Crystal & Space group & Case & Theory & Average nearest-neighbour interatomic distance [Å] & Slab thickness between the outermost nuclei [Å] & Minimum interatomic distance [Å] \\
\hline
BaCa$_2$As$_2$(100) & Cmc2$_1$, No. 36 & 9.3 Å film & DFT-PBEsol & 2.898 & 10.03 & 2.786 \\
GaInAsSb & P3m1 & (11-20) surface, 8.7 Å film & DFT-PBE & 2.570 & 7.136 & 2.439 \\